Computed values

formula, space group, case, functional, remark, result
"InGaZnO4 (amorphous, low density, 5.24 g/cm³)", -, "O atom (bonded to 2 Ga and 1 Zn; 2.74 Å from the defect) at an O vacancy (charge 0; the missing O was bonded to 1 Ga and 2 Zn; nearest metals Ga at 1.6 Å, Zn at 1.7 Å, Zn at 2.1 Å, Zn at 2.9 Å and Ga at 3.0 Å)", HSE06 on r2SCAN geometries, such values missed their lab check; a learned potential made the glass; includes a lasting rearrangement of the glass, ¹⁷O C_Q 5.66 MHz
Zr-doped rutile TiO2 (1 Zr replacing Ti in 8 formula units), -, "single-domain Cm film, coherent (110) epitaxy on MoO2, ideal rutile axes chosen so that a ≤ b, fixed-strain response at 0 K", r2SCAN+rVV10 with PBEsol's Born charges and ε∞, "this method missed its lab check; for one orientation of the dopants; the cell is polar, so this may be a frozen ferroelectric's response; undoped rutile TiO2 comes out much too soft", average static dielectric constant 59.8; static out-of-plane permittivity 75.4; zero-frequency relative permittivity along a 53.9; static relative permittivity along the b axis 53.9; c-axis static κ 71.5
the gas-phase dissociative electron attachment e⁻ + AlMe(OSiH3) → Al(OSiH3) + CH3⁻, -, -, PBE0-D3(BJ)//ωB97X-D3(BJ), not checked against measurements, 0 K thermochemical threshold energy 1.55 eV
α-aluminum oxide, #167, "interstitial Al, charge +2, spin 1/2, about C3 symmetry, nucleus: Al with 3 O at 1.77 Å and 1 Al at 2.25 Å, with the most spin", DFT-HSE06, this charge is never the stable one; the isotropic part lacks core polarization, ²⁷Al Fermi contact coupling A_iso 1322 MHz; axial part b of the aluminum-27 hyperfine interaction (A∥ = A_iso + 2b) 48.1 MHz
bcc molybdenum, -, Mg substitutional, DFT-PBEsol, this method missed its lab check, "elastic dipole P, with P_ij = P δ_ij (positive for expansion of the host) 1.2 eV"
HfZrO4, Pc, "Al on Hf's site next to N on O's site, an ordered alloy, in its lowest form at each charge", DD-r2SCAN, the supercell may bias an open shell's anisotropy; not checked against measurements, "change in formation energy per unit tensile biaxial strain in the (001) plane for charge state +1 with the Fermi level at the valence band maximum -10 meV/%; first derivative of the defect formation energy with respect to tensile strain, [100] uniaxial stress, q = +1, Fermi level pinned at the top of the valence band 2 meV/%"
amorphous In-Ga mixed oxide with a molar In-to-Ga ratio of 1:1, -, "Ga atom (bonded to 5 O; 3.45 Å from the defect) at interstitial H (charge -1; as H on metal; nearest metals Ga at 1.7 Å, In at 2.0 Å, Ga at 2.7 Å, In at 3.3 Å and In at 3.3 Å)", LAK on r2SCAN geometries, such values missed their lab check; a learned potential made the glass; usually not the lowest form at this charge, gallium-71 quadrupolar coupling C_Q -18.3 MHz
gaseous TiF3⁻, -, "singlet, anion of: titanium trifluoride", ωB97X-D3(BJ), -, zero-point vibrational energy 0.126 eV